Simulation summary

r²SCAN+rVV10 and r²SCAN gives BaAu2GeSeS3 in P1 (remark: signs depend on the cell's orientation) a piezoelectric coefficient e31 of -0.05 C m⁻², a piezoelectric coefficient e32 of 0.04 C m⁻², a piezoelectric coefficient e33 of 0.01 C m⁻², a piezoelectric coefficient e34 of 0.00 C m⁻², a piezoelectric coefficient e35 of -0.16 C m⁻² and a piezoelectric coefficient e36 of 0.00 C m⁻².

r2SCAN predicts that BaSn2O3 in C2 (remark: signs depend on the cell's orientation) has a piezoelectric coefficient e34 of 0.16 C m⁻² and a piezoelectric coefficient e36 of 0.00 C m⁻².

r2SCAN predicts that La4NS3Cl3 in P63mc (remark: signs depend on the cell's orientation) has a piezoelectric coefficient e15 of 0.15 C m⁻², a piezoelectric coefficient e31 of 0.12 C m⁻² and a piezoelectric coefficient e33 of -0.34 C m⁻².

r2SCAN predicts that Lu15ScO24 in C2 (remark: signs depend on the cell's orientation) has a piezoelectric coefficient e14 of -0.02 C m⁻², a piezoelectric coefficient e16 of 0.00 C m⁻², a piezoelectric coefficient e21 of -0.03 C m⁻², a piezoelectric coefficient e22 of -0.04 C m⁻², a piezoelectric coefficient e23 of -0.06 C m⁻² and a piezoelectric coefficient e25 of 0.00 C m⁻².

r²SCAN+U and HSE06 gives Y3MnO7 in C222_1 (remark: signs depend on the cell's orientation) a piezoelectric coefficient e14 of -0.08 C m⁻², a piezoelectric coefficient e25 of -0.07 C m⁻² and a piezoelectric coefficient e36 of -0.17 C m⁻².

r²SCAN and HSE06 predicts that double perovskite NaGdMgWO6 (remark: signs depend on the cell's orientation) has a piezoelectric coefficient e14 of 0.00 C m⁻², a piezoelectric coefficient e16 of 0.37 C m⁻², a piezoelectric coefficient e21 of 0.55 C m⁻², a piezoelectric coefficient e22 of 0.55 C m⁻², a piezoelectric coefficient e23 of 0.51 C m⁻² and a piezoelectric coefficient e25 of -0.12 C m⁻².

r2SCAN predicts that SrLa5F17 in P1 (remark: signs depend on the cell's orientation) has a piezoelectric coefficient e11 of -0.15 C m⁻², a piezoelectric coefficient e12 of 0.29 C m⁻², a piezoelectric coefficient e13 of 0.09 C m⁻², a piezoelectric coefficient e14 of -0.18 C m⁻², a piezoelectric coefficient e15 of -0.26 C m⁻² and a piezoelectric coefficient e16 of 0.05 C m⁻².

r²SCAN and HSE06 gives BaIrSbO6 in P312 (remark: signs depend on the cell's orientation) a piezoelectric coefficient e14 of 0.03 C m⁻² and a piezoelectric coefficient e22 of -0.15 C m⁻².

r²SCAN+rVV10 and r²SCAN gives BaAg2GeSe2S2 in C2 (remark: signs depend on the cell's orientation) a piezoelectric coefficient e14 of -0.04 C m⁻², a piezoelectric coefficient e16 of 0.18 C m⁻², a piezoelectric coefficient e21 of 0.24 C m⁻², a piezoelectric coefficient e22 of 0.13 C m⁻², a piezoelectric coefficient e23 of 0.13 C m⁻² and a piezoelectric coefficient e25 of 0.00 C m⁻².

r2SCAN predicts that MgS in R3m (remark: signs depend on the cell's orientation) has a piezoelectric coefficient e15 of -0.18 C m⁻², a piezoelectric coefficient e22 of 0.09 C m⁻², a piezoelectric coefficient e31 of -0.23 C m⁻² and a piezoelectric coefficient e33 of 0.51 C m⁻².

r²SCAN+U+rVV10 and HSE06 gives CoMnSe2 in P-4m2 (remark: signs depend on the cell's orientation) a piezoelectric coefficient e15 of 0.17 C m⁻² and a piezoelectric coefficient e31 of 0.18 C m⁻².

r²SCAN+rVV10 and r²SCAN predicts that NbOI3 in C2 (remark: signs depend on the cell's orientation) has a piezoelectric coefficient e34 of -0.03 C m⁻² and a piezoelectric coefficient e36 of 0.00 C m⁻².

r²SCAN and HSE06 predicts that CuZn2WO6 in P1 (remark: signs depend on the cell's orientation) has a piezoelectric coefficient e11 of -0.03 C m⁻², a piezoelectric coefficient e12 of -1.26 C m⁻², a piezoelectric coefficient e13 of -1.27 C m⁻², a piezoelectric coefficient e14 of -0.16 C m⁻², a piezoelectric coefficient e15 of 0.35 C m⁻² and a piezoelectric coefficient e16 of -0.08 C m⁻².

r2SCAN predicts that SrGeN2 in I-42d (remark: signs depend on the cell's orientation) has a piezoelectric coefficient e14 of 0.48 C m⁻² and a piezoelectric coefficient e36 of 2.01 C m⁻².

r2SCAN predicts that KH2PO4 in Fdd2 (remark: signs depend on the cell's orientation) has a piezoelectric coefficient e15 of 0.00 C m⁻², a piezoelectric coefficient e24 of 0.01 C m⁻², a piezoelectric coefficient e31 of -0.09 C m⁻², a piezoelectric coefficient e32 of -0.09 C m⁻² and a piezoelectric coefficient e33 of 0.08 C m⁻².

r²SCAN+rVV10 and r²SCAN predicts that Ag3CuIn4Te8 in P-4 (remark: signs depend on the cell's orientation) has a piezoelectric coefficient e14 of 0.08 C m⁻², a piezoelectric coefficient e15 of -0.01 C m⁻², a piezoelectric coefficient e31 of 0.00 C m⁻² and a piezoelectric coefficient e36 of 0.06 C m⁻².

r²SCAN+rVV10 and r²SCAN gives GeP2Se6 in R3 (remark: signs depend on the cell's orientation) a piezoelectric coefficient e11 of 0.03 C m⁻², a piezoelectric coefficient e14 of -0.08 C m⁻², a piezoelectric coefficient e15 of 0.06 C m⁻², a piezoelectric coefficient e22 of -0.18 C m⁻², a piezoelectric coefficient e31 of -0.02 C m⁻² and a piezoelectric coefficient e33 of 0.04 C m⁻².

r2SCAN gives CaAl12O19 in P6_3mc (remark: signs depend on the cell's orientation) a piezoelectric coefficient e15 of -0.30 C m⁻², a piezoelectric coefficient e31 of -0.07 C m⁻² and a piezoelectric coefficient e33 of 0.84 C m⁻².

r2SCAN predicts that defect chalcopyrite HgGa2S4 in I-4 (remark: signs depend on the cell's orientation) has a piezoelectric coefficient e14 of 0.30 C m⁻², a piezoelectric coefficient e15 of -0.21 C m⁻², a piezoelectric coefficient e31 of -0.13 C m⁻² and a piezoelectric coefficient e36 of 0.25 C m⁻².

r2SCAN gives SrGeS2 in Pm (remark: signs depend on the cell's orientation) a piezoelectric coefficient e31 of -0.15 C m⁻², a piezoelectric coefficient e32 of -0.05 C m⁻², a piezoelectric coefficient e33 of -0.23 C m⁻² and a piezoelectric coefficient e35 of -0.26 C m⁻².

r2SCAN predicts that GaPOSe3 in P1 (remark: signs depend on the cell's orientation) has a piezoelectric coefficient e11 of 0.11 C m⁻², a piezoelectric coefficient e12 of 0.12 C m⁻², a piezoelectric coefficient e13 of 0.04 C m⁻², a piezoelectric coefficient e14 of 0.02 C m⁻², a piezoelectric coefficient e15 of -0.05 C m⁻² and a piezoelectric coefficient e16 of -0.04 C m⁻².

r²SCAN+rVV10 and r²SCAN predicts that MgBeSn2As4 in I-4 (remark: signs depend on the cell's orientation) has a piezoelectric coefficient e14 of 0.04 C m⁻², a piezoelectric coefficient e15 of -0.02 C m⁻², a piezoelectric coefficient e31 of -0.04 C m⁻² and a piezoelectric coefficient e36 of -0.03 C m⁻².

r2SCAN predicts that Sr6(BP4O16)(PO4) in I-4c2 (remark: signs depend on the cell's orientation) has a piezoelectric coefficient e15 of 0.55 C m⁻² and a piezoelectric coefficient e31 of -0.06 C m⁻².

r²SCAN+rVV10 and r²SCAN gives C6H6CaCl2N2O in Pc (remark: signs depend on the cell's orientation) a piezoelectric coefficient e11 of 0.00 C m⁻², a piezoelectric coefficient e12 of -0.04 C m⁻², a piezoelectric coefficient e13 of -0.04 C m⁻², a piezoelectric coefficient e15 of 0.02 C m⁻², a piezoelectric coefficient e24 of 0.00 C m⁻² and a piezoelectric coefficient e26 of 0.01 C m⁻².